Calculated properties

Q: What does HSE06 hybrid DFT give for V2Se3 [P21/m]?
A: The smallest principal electron effective mass is 0.99 m0, the largest principal electron effective mass is 1.9 m0, the electron density-of-states effective mass is 0.83 m0, the N_c at 300 K is 1.9e+19 per cm³, the effective mass of a hole (m*_h) is 0.87 m0 and the hole effective mass along the lightest direction is 0.78 m0.

Task: estimate the r2SCAN meta-GGA result for SrTiRh [P4/nmm].
Answer: magnetic moment 0.00 Bohr magnetons per atom

Q: What does r2SCAN meta-GGA give for C10H8N6 [#4]?
A: The non-SOC r2SCAN band gap is 3.22 eV.

Q: What does r2SCAN meta-GGA give for CaLa2Cu [P4/mmm]?
A: The ΔH_f is -0.03 eV per atom.

Task: estimate the r2SCAN+rVV10 result for C8H3NOS2 [P21/c].
Answer: electron density-of-states effective mass 3.8 m0, N_c at 300 K 1.8e+20 per cm³, energy of the next conduction band above the lowest one 0.00 eV, effective mass of a hole (m*_h) 2.7 m0, effective hole mass for density of states calculations 6.6 m0 and effective density of states for holes at T = 300 K 4.3e+20 per cm³

Q: What does r2SCAN meta-GGA give for Mg3CuAu4 [P4/mmm]?
A: The Cu 3d contribution to N(E_F) in states per eV per Cu atom is 0.087 and the Au 5d contribution to N(E_F) in states per eV per Au atom is 0.051.

Q: What does r2SCAN meta-GGA give for CoSc6Sb2 [#189]?
A: The shear elastic modulus is 46.5 GPa, the elastic modulus (E) is 116 GPa, the Poisson coefficient is 0.25, the ρ is 4.82 g/cm^3, the bulk modulus of elasticity is 77.6 GPa and the universal elastic anisotropy (A_U) is 0.18.

Task: estimate the r2SCAN+U result for CaFeTi2O6 [P42/nmc].
Answer: shear elastic modulus 114 GPa, elastic modulus (E) 289 GPa, Poisson coefficient 0.27, ρ 4.49 g/cm^3, bulk modulus of elasticity 208 GPa and universal elastic anisotropy (A_U) 0.03